SrLaNi4P4 (space group P4/mmm, tetragonal) / r²SCAN / bulk modulus B: 94 GPa
thorium dodecaboride (space group Fm-3m, cubic) / r²SCAN / bulk modulus B: 235 GPa
Tm2Cd2Zn15 (space group R-3m, rhombohedral) / r²SCAN / bulk modulus B: 93 GPa
BaAlSi3 (space group I4mm, tetragonal) / r²SCAN / bulk modulus B: 66 GPa
Co2Ni3B4 (space group Immm, orthorhombic) / r²SCAN / bulk modulus B: 242 GPa
Ba2(BH4)Br3 (space group R3m) / r2SCAN+rVV10 / bulk modulus B: 29 GPa
Ga3As2SCl (space group Pmn21, orthorhombic) / vdW-DF3-opt2 / bulk modulus B: 31 GPa
Na2InNpO6 (space group P21/c, monoclinic) / r²SCAN / bulk modulus B: 96 GPa
SrLa4Ti4O15 (space group P3c1, trigonal) / r²SCAN / bulk modulus B: 154 GPa
Sr3LaPd4 (space group Im-3m), no spin / r²SCAN / bulk modulus B: 55 GPa
WNiIr2 (space group Cmcm, orthorhombic) / GGA-PBEsol / bulk modulus B: 343 GPa
SrMg4Se5 (space group Imm2) / r²SCAN / bulk modulus B: 43 GPa